Formula & Symmetry & Method & Result \\
\hline
orthorhombic K2P2Pt & Cmcm & HSE06 & a-axis length 6.362 Å; unit-cell edge length b 13.88 Å; unit cell dimension c 6.107 Å; mass per unit volume 4.129 g/cm3; ⟨d_NN⟩ 2.663 Å \\
tetragonal K2MgS4Si & I-42m & DD-r2SCANH & calculated smallest direct gap 6.088 eV \\